| Crystal | Symmetry | System | Theory | Remark | Result |
|---|---|---|---|---|---|
| orthorhombic Hf2Ni3Si4 (hafnium nickel silicide) | Cmce | structure optimized with r2SCAN, axes chosen so that b > c > a | r2SCAN meta-GGA | - | ballistic conductance per area (across the (111) plane) 0.420 ×10¹⁵ S/m² |
| orthorhombic intermetallic SrPdTl2 | Cmcm | structure optimized with r2SCAN, axes chosen so that b > c > a | HSE06 hybrid DFT | - | ballistic conductance per area (across the (001) plane) 0.453 ×10¹⁵ S/m²; ballistic conductance per area (across the (100) plane) 0.524 ×10¹⁵ S/m²; ballistic conductance per area (across the (010) plane) 0.401 ×10¹⁵ S/m²; ballistic conductance per area (across the (110) plane) 0.513 ×10¹⁵ S/m²; ballistic conductance per area (across the (101) plane) 0.508 ×10¹⁵ S/m²; ballistic conductance per area (across the (011) plane) 0.457 ×10¹⁵ S/m² |
| orthorhombic Nb5B6 (niobium boride) | Cmmm | structure optimized with r2SCAN, axes chosen so that b > c > a | HSE06 hybrid DFT | - | ballistic conductance per area (across the (001) plane) 0.556 ×10¹⁵ S/m²; ballistic conductance per area (across the (100) plane) 0.608 ×10¹⁵ S/m²; ballistic conductance per area (across the (010) plane) 0.562 ×10¹⁵ S/m²; ballistic conductance per area (across the (110) plane) 0.608 ×10¹⁵ S/m²; ballistic conductance per area (across the (101) plane) 0.571 ×10¹⁵ S/m²; ballistic conductance per area (across the (011) plane) 0.555 ×10¹⁵ S/m² |
| tetragonal BLaNNi | P4/nmm | r2SCAN-relaxed structure | HSE06 hybrid DFT | - | ballistic conductance per area (across the (001) plane) 0.391 ×10¹⁵ S/m²; ballistic conductance per area (across the (100) plane) 0.621 ×10¹⁵ S/m²; ballistic conductance per area (across the (110) plane) 0.637 ×10¹⁵ S/m²; ballistic conductance per area (across the (101) plane) 0.580 ×10¹⁵ S/m²; ballistic conductance per area (across the (111) plane) 0.611 ×10¹⁵ S/m² |
| orthorhombic VCoB3 (vanadium cobalt boride) | Cmcm | relaxed using the r2SCAN functional, c the shortest axis and b the longest | HSE06 hybrid DFT | - | ballistic conductance per area (across the (111) plane) 0.608 ×10¹⁵ S/m² |
| YNi2B2C | I4/mmm | r2SCAN structure | GGA-PBEsol | - | ballistic conductance per area (across the (001) plane) 0.665 ×10¹⁵ S/m²; ballistic conductance per area (across the (100) plane) 0.745 ×10¹⁵ S/m²; ballistic conductance per area (across the (110) plane) 0.790 ×10¹⁵ S/m²; ballistic conductance per area (across the (101) plane) 0.749 ×10¹⁵ S/m²; ballistic conductance per area (across the (111) plane) 0.781 ×10¹⁵ S/m² |
| Ni3Sn-type AlLa3 | - | r2SCAN-relaxed structure | r2SCAN meta-GGA | - | ballistic conductance per area (across the (0001) plane) 0.387 ×10¹⁵ S/m²; ballistic conductance per area (across the (10-10) plane) 0.537 ×10¹⁵ S/m²; ballistic conductance per area (across the (11-20) plane) 0.534 ×10¹⁵ S/m²; ballistic conductance per area (across the (10-11) plane) 0.481 ×10¹⁵ S/m² |
| C15 Al2Lu | - | - | RPBE | not checked against measurements | ballistic conductance per area (across the (001) plane) 0.524 ×10¹⁵ S/m²; ballistic conductance per area (across the (110) plane) 0.539 ×10¹⁵ S/m²; ballistic conductance per area (across the (111) plane) 0.545 ×10¹⁵ S/m²; ballistic conductance per area (mean over all planes) 0.537 ×10¹⁵ S/m² |